Within r2SCAN, MoSi2 (C11b) (211) twin boundary with Al on Mo sites (substituting on the most open Mo site, one solute atom per 0.85 nm²) (remark: not checked against measurements) is found to have a solute binding energy relative to a substitutional site in bulk MoSi2, negative if bound of -1.01 eV.